DFT results

When the Ni-Ag compound Ni$_{4}$Ag (C2/m) is calculated with BEEF-vdW, the volume is 12.6 Å³ per atom.

When Au$_{2}$Te$_{2}$Se (C2/m) is calculated with optB88-vdW, the formation energy is -0.01 eV per atom.